Computed values

compound & symmetry & case & functional & result \\
\hline
delta′-dititanium nitride & - & at 5 GPa & LAK & mean density of states in a window of roughly ±0.2 eV centred on EF 0.402 states/eV per atom \\
barium titanium ruthenium oxide (Ba2TiRuO6) & #25 & strained +0.75% in shear between [010] and [100] & DFT-PBEsol & mean density of states in a window of roughly ±0.2 eV centred on EF 0.393 states/eV per atom; spin polarisation near the Fermi level 9.35 %; maximum local spin moment 0.196 μB; strain energy 0.247 meV/atom; shear stress σs 0.833 GPa \\
titanium scandium oxide (TiScO3) & #161 & with the lattice vectors of TiInO3 & DFT (LDA) & mean density of states in a window of roughly ±0.2 eV centred on EF 0.532 states/eV per atom; spin polarisation near the Fermi level 2.44 %; maximum local spin moment 0.544 μB \\
Pd-Ni-Ag-Sn compound PdNi3Ag2Sn2 & #6 & (010)-plane biaxial strain: +1.5% & DFT (LDA) & mean density of states in a window of roughly ±0.2 eV centred on EF 0.597 states/eV per atom \\
TaWCo6 & P-6m2 & - & DFT (r2SCAN) & mean density of states in a window of roughly ±0.2 eV centred on EF 0.908 states/eV per atom \\
VSnS3Se & #156 & - & r2SCAN+rVV10 & mean density of states in a window of roughly ±0.2 eV centred on EF 0.445 states/eV per atom; spin polarisation near the Fermi level 73.18 %; maximum local spin moment 1.363 μB \\
Ti-Cu-Al compound TiCuAl2 & #160 & - & DFT-PBE & mean density of states in a window of roughly ±0.2 eV centred on EF 0.575 states/eV per atom \\
tantalum chromium vanadium nitride (Ta2CrV2N5) & #156 & - & DFT (r2SCAN) & mean density of states in a window of roughly ±0.2 eV centred on EF 0.231 states/eV per atom \\
Zr-Co-Cu compound Zr2CoCu & #6 & uniaxial ε_[001] = +1.5%, ε⊥ = 0 & DFT (r2SCAN) & mean density of states in a window of roughly ±0.2 eV centred on EF 0.785 states/eV per atom; average band velocity magnitude at EF 2.479 10⁵ m/s \\
vanadium tin germanide (V6SnGe) & #200 & (001)-plane biaxial strain: -1.5% & DFT-PBE & mean density of states in a window of roughly ±0.2 eV centred on EF 1.325 states/eV per atom; strain energy 4.587 meV/atom; mean in-plane stress σ∥ (positive = tensile) -4.034 GPa \\
PbIrPAs & #156 & - & WC & mean density of states in a window of roughly ±0.2 eV centred on EF 0.478 states/eV per atom; average band velocity magnitude at EF 5.915 10⁵ m/s \\
Bi2TeI2 & - & sheet & DFT (LDA) & mean density of states in a window of roughly ±0.2 eV centred on EF 0.553 states/eV per atom \\
AuMg3 & P-6m2 & - & LAK & mean density of states in a window of roughly ±0.2 eV centred on EF 0.328 states/eV per atom; average band velocity magnitude at EF 8.901 10⁵ m/s \\
MoC (molybdenum monocarbide) & #194 & with the lattice vectors of MoN & DFT-PBE & mean density of states in a window of roughly ±0.2 eV centred on EF 0.363 states/eV per atom \\
strontium hafnium antimonide (SrHfSb6) & #8 & - & RPBE & mean density of states in a window of roughly ±0.2 eV centred on EF 0.476 states/eV per atom \\
InGaNSb & #160 & - & DFT-PBE & mean density of states in a window of roughly ±0.2 eV centred on EF 0.242 states/eV per atom; average band velocity magnitude at EF 4.361 10⁵ m/s; Drude plasma frequency for light polarized along c 1.921 eV; orientationally averaged ρλ figure of merit 36.85 10⁻¹⁶ Ω m²; bulk resistivity × MFP, basal plane 30.37 10⁻¹⁶ Ω m²; c-axis resistivity–mean free path product 64.31 10⁻¹⁶ Ω m² \\